Simulation summary

## NaLiO2 (Cm)
r2SCAN results
remark: doubtful: the cell and its end members may not have kept one structure
energy of mixing from LiO and NaO in the C2/m structure: -4.575 meV/atom